Calculations on a Si atom (bonded to 1 S at 2.11 Å, 2 Ge at 2.34 Å and 1 Si at 2.42 Å; bonded to the added S; 0.9 Å into the Si0.75Ge0.25 from the Si0.75Ge0.25/SiO2 interface at the channel's lower face) at a Si dangling bond (backed by two Ge and one Si) with added S (charge -1; 0.2 Å into the Si0.75Ge0.25 from the Si0.75Ge0.25/SiO2 interface at the channel's lower face) in a stack of HfO$_2$/SiO$_2$ on strained Si$_{0.75}$Ge$_{0.25}$(001) with the in-plane lattice constant of Si with HSE06 ΔSCF (remark: atoms' shifts narrowly missed their lab check; one small model of the interface; the alloy is an ordered stand-in; the frozen core made Si's shifts 12% too large in test molecules) yield a Si 2p core-level shift (CLS) from the mean binding energy inside the Si$_{0.75}$Ge$_{0.25}$ in the absence of the defect of 0.31 eV.

Calculations on H transfer from adsorbed SiHCl to the Mo/Si-terminated tetragonal MoSi$_2$(110) surface to give SiCl* and H* with RPBE//rev-vdW-DF2 (remark: no saddle was found on the path; the top lies below the separated reactants or products) yield a proposed-path barrier height above the adsorbed initial state of 0.05 eV.